Simulation summary

crystal & system & functional & d(F_ads–Rh_surf), shortest [Å] \\
\hline
atomic F adsorbed on Rh(111) precovered with 9.9 F per nm² & 1.01 nm² cell & rev-vdW-DF2 & 1.91 \\